| formula | system | theory | average distance from germanium to the oxygen donor atoms of the ligand [Å] | average Ge–O distance to the hydroxo ligands [Å] | average Ge–OH₂ bond length [Å] | count of donated hydrogen bonds to outer-sphere water | number of HOH···solute hydrogen bonds from the outer waters |
|---|---|---|---|---|---|---|---|
| aqueous [Ge(H3SiO4)2(OH)3(H2O)]⁻ | octahedral, singlet, ligand bound by 2 O, protonated at O ×6; ligand, in any protonation state: silicate | B3LYP-D4/C-PCM with 12 explicit outer waters | 1.887 | 1.878 | 2.122 | 7 | 7 |